An In atom (bonded to 5 O at 2.07 to 2.22 Å) in amorphous InGaZnO4 (a-InGaZnO4) (pristine structure from quench run 4) was studied in r2SCAN with semicore states (remark: such values missed their lab check, which had only other elements; a learned potential made the glass; the sign means little, as η is near 1), where its ¹¹⁵In NMR quadrupolar coupling parameter C_Q equals 279 MHz.